Simulation summary

[r²SCAN+rVV10] Mo(CO)6 adsorbed on OH-terminated amorphous InGaZnO4 (6.9 OH nm⁻²), molecular adsorption, coverage 0.86 nm⁻² (remark: one small patch, and a learned potential made the glass; the surface is metastable, as it has a lower form): E_def(surface) = 0.15 eV, adsorbate contribution to the deformation energy = 0.02 eV, adsorbate-surface interaction energy relative to the deformed fragments = -0.88 eV, non-local van der Waals contribution to the adsorption energy = -0.44 eV
[DFT-r2SCAN] amorphous oxide with a metal composition of In:Ga:Zn = 1:1:2, O atom (bonded to 1 In and 3 Zn; 3.22 Å from the defect) at an O vacancy holding one H (charge +1; as H on metal; the missing O was bonded to 1 Ga and 2 Zn; nearest metals Zn at 1.7 Å, Zn at 1.8 Å, Ga at 2.6 Å, Zn at 3.1 Å and Ga at 3.2 Å) (remark: not checked against measurements; a learned potential made the glass; without the cell's charged background, about 0.2 eV higher per unit of positive charge; with the core hole its sign may differ): initial-state chemical shift of the O 1s binding energy from its mean in the defect-free film = -0.26 eV, defect-induced initial-state shift in the O 1s binding energy of the same atom = -0.05 eV
[r²SCAN+rVV10] Ru (0001), bare, (cyclopentadienyl)tris(dimethylamido)hafnium adsorbed on a full inhibitor layer of HCOOH (bound by HCOOH → CHO2* + ½ H2; 7.6 per nm²), less one molecule per cell,, simulation cell cross-section 1.57 nm² (remark: not checked against measurements): adsorption energy for molecular (undissociated) adsorption, negative if favorable = -1.09 eV
[rev-vdW-DF2//r²SCAN+rVV10] H2 adsorbed on bare Si0.5Ge0.5(100), with buckled dimers (p(2×2)), coverage 0.82 per nm², intact (remark: the same calculation in r2SCAN+rVV10 missed its lab check; one random arrangement of the alloy): E_ad (negative values indicate attraction to the surface) = -0.07 eV
[RPBE] Ge DB backed by three Ge atoms near the Ge(001)/GeO2 interface, 1.5 Å into the Ge from interface 2, total charge 0, reaction: Ge• + H2O → Ge-OH + H (remark: one path at one site in one model; the released atom ends up bonded, not free; an end point may not be fully relaxed; not checked against measurements): energy of the initial state with respect to the neutral dangling bond plus free H2O = 0.66 eV
[r²SCAN molecular dynamics] bare β-Si3N4(10-10), recoil ejection of N from the surface, kick along the outward normal to the N atom, which has 2 N-Si bonds to the surface and is outermost, 1.32 nm² cell at 0 K, one trajectory after a recoil of 10.2 eV: maximum restoring force F_max on N = 7.93 eV/Å, upward shift of the nitrogen atom where the force is largest = 0.80 Å, angle between the flight direction and the surface normal as the N comes clear = 27 °, tangential kinetic energy of the nitrogen atom as it breaks free of the surface = 0.25 eV, slab kinetic energy as the N atom clears the surface = 0.68 eV, Δr_max of the slab atoms as the ejected N comes clear = 0.62 Å
[r²SCAN+rVV10] NH3 adsorbed on silicon (100)-(2×1) terminated with one F per dimer atom, molecular adsorption, coverage 0.85 nm⁻²: nearest nonbonded approach of adsorbate N to surface Si = 3.12 Å, largest change in N–H bond distance upon adsorption = 0.001 Å
[DD-RSH-CAM] rutile magnesium fluoride in P42/mnm, W_Mg center (remark: a further charge may be stable): lowest stable charge state q = -2 e
[DFT (LDA)] Sc- and F-doped o-Hf0.5Zr0.5O2 (Pca2₁), Sc on 6.25% of cation sites and F on 3.12% of anion sites, zero external stress, one Hf15Zr15Sc2O62F2 SQS supercell, one domain, index 1 for the long axis and 3 for the polar axis, pointing along P relative to fluorite (remark: not checked against measurements): second-order elastic constant C11 = 409 GPa, second-order elastic constant C22 = 398 GPa, second-order elastic constant C33 = 386 GPa, second-order elastic constant C23 = 136 GPa, second-order elastic constant C13 = 129 GPa, second-order elastic constant C12 = 165 GPa
[r²SCAN-D4//PBE0-D3(BJ)] gas-phase reaction Se(NHMe)2 → SeH(NHMe) + HN=CH2 (remark: not checked against measurements): enthalpy of activation, ΔH‡, at T = 298 K for one step = 172.1 kJ/mol
[rev-vdW-DF2] OH-covered W(110), cell cross-section 1.14 nm^2: ΔE_f per adsorbate at 0.9 nm^-2 vs. H2O(g) and H2(g), mean = -1.31 eV, ΔE_f per adsorbate at 3.5 nm^-2 vs. H2O(g) and H2(g), mean = -1.31 eV, ΔE_f per adsorbate at 5.3 nm^-2 vs. H2O(g) and H2(g), mean = -1.32 eV, ΔE_f per adsorbate at 7.0 nm^-2 vs. H2O(g) and H2(g), mean = -1.32 eV, ΔE_f per adsorbate at 8.8 nm^-2 vs. H2O(g) and H2(g), mean = -1.29 eV, ΔE_f per adsorbate at 10.5 nm^-2 vs. H2O(g) and H2(g), mean = -1.28 eV
[DFT-PBEsol] clean Si0.75Ge0.25(001)-2×1, band of the Si-H stretch of SiH bonded to two Cl and Si (one mode per cell) at the reacting site after the step SiH2Cl2(g) → SiHCl2* + H* (at the two atoms of one dimer (bare Si and bare Si)), supercell cross-section 2.4 nm² (remark: not checked against measurements; the product may have lower forms; rough, from few k-points): absolute IR intensity A per cell (E ∥ surface, both directions summed) = 170 km/mol
[binary-encounter-Bethe (BEB) theory on Hartree-Fock orbitals with an ωB97M-V threshold] gaseous TaCl5(NHMe2), name: pentachloro(dimethylamine)tantalum (remark: not checked against measurements; its ionization threshold is unsure; Hartree-Fock's electronic state may differ from DFT's): Maxwellian electron-impact ionization rate coefficient at T_e = 2 eV = 3.3e-16 m³/s, Maxwellian electron-impact ionization rate coefficient at T_e = 3 eV = 3.6e-15 m³/s, Maxwellian electron-impact ionization rate coefficient at T_e = 5 eV = 2.8e-14 m³/s, Maxwellian electron-impact ionization rate coefficient at T_e = 10 eV = 1.7e-13 m³/s
[r²SCAN+rVV10] orthorhombic Hf0.5Zr0.5O2 (space group Pbca, antipolar), on a (001) polar-phase template at +2% epitaxial strain, in its own energetically favored orientation, one Hf16Zr16O64 quasirandom configuration (remark: not checked against measurements): energy referenced to the polar Pca21 film = -23.2 meV per formula unit
[transition-state theory on optB88-vdW//r²SCAN+rVV10] dehydrated a-SiO2 (1.4 free OH nm⁻², strained and exposed Si), reaction O-H* + GeCl4 → O-GeCl3* + HCl, at a gas pressure of 10 Pa, in a 1.45 nm² simulation cell (remark: not checked against measurements; one patch of a glass that a learned potential made; the slab has a lower form): k_B T² d ln k_des/dT for the gaseous product at 250 °C = 0.24 eV, 250 °C desorption rate constant of the gaseous product, as log10(k/s⁻¹) = 12.1
[r²SCAN-D4//ωB97X-D3(BJ)] gas-phase dissociative electron attachment e⁻ + Al(NMe3) → Al⁻ + NMe3 (remark: not checked against measurements): thermodynamic threshold energy at 0 K = 0.11 eV